Calculated properties

compound & method & remark & result \\
\hline
Ti in place of one Al atom 4.0 Å below the Al-terminated Al3Ta(110) surface & r2SCAN+rVV10 on rescaled rev-vdW-DF2 geometries & the same calculation in rev-vdW-DF2 missed its lab check on pure metals & substitution energy of Ti for Al relative to bulk Ti and bulk Al 0.32 eV \\
Ni in place of one Nb atom 4.1 Å below the Si-terminated NbSi2(10-12) surface & r2SCAN+rVV10 on rescaled rev-vdW-DF2 geometries & the same calculation in rev-vdW-DF2 missed its lab check on pure metals & E$_f$(Ni_Nb) referenced to solid Nb and FM bulk Ni 2.66 eV \\
Ir substituting for one W atom at a depth of 4.4 Å in W(110) & rev-vdW-DF2 & this method missed its lab check on pure metals & substitution energy of Ir for W relative to bulk Ir and bulk W 0.70 eV \\
one Ag atom replacing one Si atom 3.0 Å under the Si-terminated (111) face of NiSi$_2$ & BEEF-vdW on rescaled rev-vdW-DF2 geometries & the same calculation in rev-vdW-DF2 missed its lab check on pure metals & substitution energy of Ag for Si relative to bulk Ag and bulk Si 0.73 eV; segregation energy relative to the equivalent site 4.6 Å below the surface (negative if this site is favored) 0.03 eV \\
Mg substituting for one Si atom in the outermost atomic layer of Si-terminated TaSi$_2$(10-12) & r2SCAN+rVV10 on rescaled rev-vdW-DF2 geometries & the same calculation in rev-vdW-DF2 missed its lab check on pure metals & substitution energy of Mg for Si relative to bulk Mg and bulk Si 1.12 eV; segregation energy relative to the equivalent site 4.2 Å below the surface (negative if this site is favored) -0.48 eV \\
substitutional Ta on one Si site 0.5 Å below the Si-terminated (112) surface of tetragonal MoSi$_2$ & RPBE on rescaled rev-vdW-DF2 geometries & the same calculation in rev-vdW-DF2 missed its lab check on pure metals & substitution energy of Ta for Si relative to bulk Ta and bulk Si 1.22 eV; segregation energy relative to the equivalent site 4.4 Å below the surface (negative if this site is favored) -0.34 eV \\
Ta in place of one Si atom in the top plane of the Ru/Si-terminated CsCl-type RuSi(110) surface & RPBE on rescaled rev-vdW-DF2 geometries & the same calculation in rev-vdW-DF2 missed its lab check on pure metals & substitution energy of Ta for Si relative to bulk Ta and bulk Si 0.52 eV; segregation energy relative to the equivalent site 4.2 Å below the surface (negative if this site is favored) 0.06 eV \\
Ru substituting for one Ti atom at a depth of 4.5 Å in Ti(0001) & rev-vdW-DF2 & this method missed its lab check on pure metals; magnetic, but relaxed without spin & substitution energy of Ru for Ti relative to bulk Ru and bulk Ti -0.58 eV \\